A neutral native C interstitial in Si8C7Ge in F-43m, no. 216 (64-atom supercell) was studied in N12-SX, where its theoretical largest eigenvalue gap in the neighborhood of the Fermi level equals 0.232 eV, its theoretical E_gap (HOMO-LUMO) equals 0.232 eV, its net spin magnetic moment per cell equals 2 μ_B and its largest local magnetic moment (spin contribution) equals 0.400 μ_B. Within DD-r2SCANH, a neutral vacancy on the Sr sublattice (5-fold site) in SrSnO3 (strontium stannate) in C2221, no. 20 (40-atom supercell) (remark: doubtful) is found to have a theoretical largest eigenvalue gap in the neighborhood of the Fermi level of 3.606 eV. As measured, undoped SrSnO3 (perovskite, Pnma) has an optical gap of 4.06 eV.